Calculated properties

HSE06 run on AgCdGaSe3 (space group Cc) finished: mean interatomic distance between selenium and its 4 nearest neighbouring atoms = 2.586 angstrom
HSE06 run on BaAuAgGe2 (space group I-4m2, tetragonal), v_Ge^{×}, vs. pure elements, 25 atoms/cell (remark: doubtful: it includes the strain energy of another functional's geometry) finished: defect formation enthalpy ΔHf = 1.00 eV